According to r2SCAN+rVV10, OH adsorbed on α-quartz SiO$_2$(0001) with 9.7 × 10¹⁴ geminal silanols per cm² (molecularly adsorbed at 0.70 per nm²) has an E$_{def}$(surface) of 0.25 eV, a deformation energy of the adsorbate of 0.02 eV, an E$_{int}$ between the deformed adsorbate and surface of -0.68 eV, a dispersion component of the adsorption energy from the nonlocal correlation functional of -0.06 eV, a ΔZPVE upon adsorption of 0.08 eV and a largest harmonic wavenumber of the adsorbed species of 3279 cm-1.